α-SnO, Al atom occupying a Sn lattice site (Al<sub>Sn</sub>), -0.75% (001) epitaxial strain, dopant fraction 1/16 / MACE-MPA-0 (machine-learned potential) (remark: doubtful: it includes the strain energy of another functional's geometry) / substitutional energy: -1.46 eV
HfTiS<sub>2</sub>Se<sub>2</sub> (P3m1, No. 156), Te atom occupying a S lattice site (Te<sub>S</sub>) (next to 3 Hf), 1 in every 8 substituted / PET-MAD-S 1.6 (machine-learned potential) (remark: doubtful: it includes the strain energy of another functional's geometry) / substitutional energy: 1.38 eV
MgZn<sub>3</sub>O<sub>4</sub> (P3m1, No. 156), Cu atom occupying a Mg lattice site (Cu<sub>Mg</sub>), 1 in every 4 substituted / LAK (remark: doubtful: it includes the strain energy of another functional's geometry) / substitutional energy: 4.67 eV
ScTaFe<sub>2</sub> (Fm-3m, No. 225), Al atom occupying a Fe lattice site (Al<sub>Fe</sub>), 1 in every 16 substituted / PET-OMat-S (machine-learned potential) / substitutional energy: 0.26 eV
VZn<sub>3</sub> (Pm-3m, No. 221), In atom occupying a Zn lattice site (In<sub>Zn</sub>), 1 in every 24 substituted / r²SCAN / substitutional energy: 0.37 eV
NbMo<sub>2</sub>CrN<sub>4</sub> (P-6m2, No. 187), Fe atom occupying a Cr lattice site (Fe<sub>Cr</sub>), 1 in every 4 substituted / PET-OMat-S (machine-learned potential) / substitutional energy: 1.50 eV
LaAu (Cmcm, No. 63), Cu atom occupying an Au lattice site (Cu<sub>Au</sub>), -0.5% (001) epitaxial strain, dopant fraction 1/12 / r²SCAN / substitutional energy: 1.54 eV
NbSiC2 (P63mc), Sc substituting for Nb, 1 in 8 / rVV10 (remark: doubtful: it includes the strain energy of another functional's geometry) / substitutional energy: -0.89 eV
Sn<sub>3</sub>PbTe<sub>4</sub> (Pm-3m, No. 221), Sb atom occupying a Te lattice site (Sb<sub>Te</sub>) (next to 6 Sn), 1 in every 16 substituted / r²SCAN (remark: doubtful) / substitutional energy: 0.57 eV
Ga<sub>5</sub>AlP<sub>5</sub>As (Pm, No. 6), Ge atom occupying a Ga lattice site (Ge<sub>Ga</sub>) (site 1 of 5), 1 in every 10 substituted / PBE+D3(BJ) (remark: doubtful: it includes the strain energy of another functional's geometry) / substitutional energy: 1.52 eV
In<sub>2</sub>AlGaO<sub>6</sub> (R3, No. 146), Pb atom occupying an Al lattice site (Pb<sub>Al</sub>), 1 in every 4 substituted / PBE / substitutional energy: 6.41 eV
α-Si<sub>3</sub>N<sub>4</sub> (P31c, No. 159), O atom occupying a N lattice site (O<sub>N</sub>) (site 4 of 4), 1 in every 16 substituted / PBE / substitutional energy: 1.26 eV